crystal & system & method & lattice constant a [Å] & mean distance to the nearest neighbour [Å] & height between the outermost atoms [Å] & spacing of the two layers' centres [Å] \\
\hline
GeSb2STe3 & sheet, two layers, parallel, Te over Sb & rev-vdW-DF2 & 4.155 & 2.910 & 24.52 & 13.87 \\